{"formula": "Li2TbTl", "sg": "Fm-3m", "case": "temperature: 300", "xc": "a constant relaxation time in r²SCAN with spin-orbit coupling", "Seebeck coefficient α (no doping, 300 K) [uV/K]": -21}
{"formula": "SrZrN2", "sg": "R-3m", "xc": "HSE06, on the structure from r²SCAN+rVV10", "optical dielectric constant ε_∞ calculated with HSE06": 7.81}
{"formula": "SnSb (tin antimonide)", "sg": "P-3m1", "xc": "rVV10", "ΔH_f [eV/atom]": -0.01}
{"formula": "LiBa2Bi3", "sg": "I4mm", "case": "wavelength: 1064, thickness: 10", "xc": "PBE, for the best-conducting or the mean polarisation", "lowest plasmon energy for the most conductive or the average polarisation [eV]": 9.13}
{"formula": "(HF)2(ClF3)", "sg": "Cm", "xc": "r²SCAN+D4", "atomic volume [Å^3/atom]": 13.1}
{"formula": "Ba3Ga3Si2AsO14", "sg": "P321", "xc": "DFT (r2SCAN)", "theoretical lowest direct bandgap [eV]": 4.23}
{"formula": "AgBiF4", "sg": "P4/mmm", "case": "temperature: 300", "xc": "PET-OMAD, anharmonic (SCPH) (on a structure that the potential relaxed and DFT didn't)", "lowest static mode wavenumber in the superlattice at 300 K from SCPH using a machine-learned force field [cm⁻¹]": -48, "static frequency of the softest cell-doubling mode at 300 K (SCPH, machine-learned potential) [cm⁻¹]": -48, "lowest static optical phonon frequency at Γ, if that mode is polar (SCPH, ML potential, 300 K) [cm⁻¹]": 61, "anharmonicity metric σ_A (MLFF-based SCPH, T = 300 K)": 0.42}
{"formula": "ScAlSe3", "sg": "Cmc21", "xc": "r²SCAN+rVV10", "wavenumber of the softest optical phonon [cm⁻¹]": 45, "highest Γ-point phonon frequency including LO–TO splitting [cm⁻¹]": 432, "summed width of the hyperbolic frequency windows [cm⁻¹]": 158, "wavenumber of the lowest infrared-active vibration [cm⁻¹]": 154}